{"formula": "In4GaP3Sb2", "sg": "R3m, No. 160", "case": "under biaxial strain of -1.5% in the (0001) plane", "xc": "DFT-PBEsol", "perpendicular strain ε_⊥ along the (0001) normal [%]": 0.938}
{"formula": "Sr3MgNb2O9", "sg": "P-3m1, No. 164", "xc": "DFT-PBE", "G_Hill [GPa]": 77.57, "isotropic Young's modulus in the Voigt–Reuss–Hill (VRH) scheme [GPa]": 195.3, "elastic stiffness coefficient c11 [GPa]": 243.6, "elastic stiffness coefficient c12 [GPa]": 83.13, "elastic stiffness coefficient c13 [GPa]": 78.87}
{"formula": "HgPBr", "sg": "Cm, No. 8", "case": "under biaxial strain of -0.75% in the (001) plane", "xc": "PBE+D3(BJ)", "maximum first-shell Hg–neighbour separation r_max [angstrom]": 2.534, "perpendicular strain ε_⊥ along the (001) normal [%]": 0.278}
{"formula": "Cd2Zn3Se3Te2", "sg": "R3m, No. 160", "xc": "Stillinger-Weber (force field)", "frequency of the lowest Γ-point optical mode (negative values denote imaginary frequencies) [cm-1]": 34.36}
{"formula": "Ir5Ni3Ge4", "sg": "Pmm2, No. 25", "case": "at 6 GPa", "xc": "DFT-PBEsol", "atomic volume [Å^3/atom]": 13.1}
{"formula": "Sb4GaVO10", "sg": "Cm, No. 8", "case": "biaxially strained by -2.4% in the (001) plane, cell otherwise fixed", "xc": "DFT-PBE", "remark": "doubtful", "electron effective mass [mₑ]": 3.59}
{"formula": "β-SiC", "experimental value": "smallest direct gap = 6.0 eV (3C, 298 K)", "xc": "DFT-PBE", "theoretical smallest direct gap [eV]": 4.543}
{"formula": "Pb2SnTiO6", "sg": "Pmm2, No. 25", "case": "shear strain of +2.25% between the [100] and [010] directions", "xc": "DFT (r2SCAN)", "remark": "doubtful", "orientationally averaged effective hole mass (harmonic average) [mₑ]": 0.690}
{"formula": "SnScSbTe4", "case": "sheet", "xc": "hybrid DFT (HSE06)", "remark": "doubtful: the step to a band edge, which was taken from another method's bands, may not hold here", "theoretical bandgap energy [eV]": 0.65}
{"formula": "Li5ClBr4", "sg": "I4/mmm", "xc": "SevenNet-l3i5 (machine-learned potential)", "E_form [eV atom⁻¹]": -1.66}
{"formula": "MgP2O6", "sg": "C2/c, No. 15", "xc": "DFT-PBE", "theoretical bandgap energy [eV]": 5.55}
{"formula": "GaBN2", "sg": "Pmm2, No. 25", "xc": "DFT (LDA)", "theoretical bandgap energy [eV]": 2.02}
{"formula": "Ge3N4", "sg": "I-43d, No. 220", "case": "at 2 GPa", "xc": "DFT-PBEsol", "atomic volume [Å^3/atom]": 11.2}
{"formula": "zinc-blende GeC", "sg": "F-43m", "xc": "DFT-PBEsol", "orientationally averaged electronic relative permittivity ε_r,∞": 7.955, "directionally averaged long-wavelength refractive index": 2.820, "signed birefringence (n_ε − n_ω)": 0.000}
{"formula": "CuSe3", "sg": "P4/mmm, No. 123", "xc": "PBE+D3(BJ)", "bulk modulus K [GPa]": 51}
{"formula": "Ti2SiGe", "sg": "P-6m2", "case": "-2.4% biaxial strain in the (0001) plane", "xc": "optB88-vdW", "remark": "doubtful", "DOS near E_F (about ±0.2 eV) [states/eV per atom]": 0.503}